First-principles data

[r2SCAN meta-GGA] O vacancy with added H near the amorphous SiO2/amorphous InGaZnO4 interface (model 2), in the amorphous InGaZnO4, 6.6 Å away from interface 1 (remark: one site in one model; the defect moves or rebonds away from this site; a lower structure may be missing; the passivant doesn't stay bonded at the defect; an unsure charge correction; its depth differs with its charge; not checked against measurements): binding energy (positive if bound) relative to interstitial H 5.0 Å into the amorphous InGaZnO4 (Fermi level at the VBM of amorphous InGaZnO4) = -0.01 eV, binding energy (positive if bound) relative to interstitial H 5.0 Å into the amorphous InGaZnO4 (Fermi level at mid-gap of amorphous InGaZnO4) = -0.01 eV, binding energy (positive if bound) relative to interstitial H 5.0 Å into the amorphous InGaZnO4 (Fermi level at the CBM of amorphous InGaZnO4) = -0.01 eV